Computed values

Calculations on HgZnSSe (space group R3m, No. 160) with PET-OMAD-S (machine-learned potential) yield an energy of formation of -0.42 eV per atom.
With LDA, we obtain for Cu₂HgSiTe₄ (space group Ama2, No. 40) an energy of formation of -0.05 eV per atom.
With r2SCAN+rVV10, we obtain for Cd₃SSe₂ (space group I4/mmm, No. 139) (remark: doubtful: it includes the strain energy of another functional's geometry) an energy of formation of -0.68 eV per atom.
With PET-OMat-S (machine-learned potential), we obtain for MgY₂Te₄ (space group P6̄m2, No. 187) an energy of formation of -1.03 eV per atom.
Calculations on AlWCP (space group P3m1, No. 156) with WC (remark: doubtful: it includes the strain energy of another functional's geometry) yield an energy of formation of 0.21 eV per atom.
With PET-OMAD-S (machine-learned potential), we obtain for In₂PSb (space group P3m1, No. 156) an energy of formation of -0.08 eV per atom.
Calculations on NbSi3C2Ge2 (space group P3m1) with PBEsol yield an energy of formation of 0.33 eV per atom.
Calculations on Nb₂MnCoSb₂ (space group R3m, No. 160) with PBE yield an energy of formation of -0.32 eV per atom.